Task: estimate the EAM (force field) result for the (010) surface of MoW5 in Cmmm (20.2 Å film).
Answer: surface energy γ 2.6 J m-2

Task: estimate the RPBE result for orthorhombic SnSiO<sub>4</sub> in C222<sub>1</sub>, no. 20.
Answer: harmonic average of the effective mass of holes over crystal directions 3.528 m₀

Task: estimate the r²SCAN+D3(BJ) result for SnGeSeS3 in Pm.
Answer: m<sub>e</sub>* 0.47 m₀

Task: estimate the DFT-PBEsol result for Hg substituting for Si in SiAl7 in P4/mmm (1 in 8).
Answer: a 5.667 Å, unit-cell edge length c 3.990 Å, average distance from the impurity site to the 12 nearest atoms 2.884 Å and relative change in volume per atom 0.878 %